Within DD-PBE0 on HSE06 geometries, substitutional aluminum neighboring substitutional aluminum in Si (charge -1, spin 1/2, about D3d symmetry, nucleus: Si with 4 Si at 2.34 to 2.36 Å, 3.89 Å from the atom with the most spin, mean of 12 alike) (remark: the isotropic part lacks core polarization) is found to have an isotropic ²⁹Si hyperfine coupling a of 1.07 MHz and an axial ²⁹Si hyperfine coupling b (A∥ = a + 2b) of 0.14 MHz.